1. Al3Zr (No. 139), D023 structure: RPBE on rescaled r²SCAN geometries bulk density of states at the Fermi level 0.261 states/(eV atom)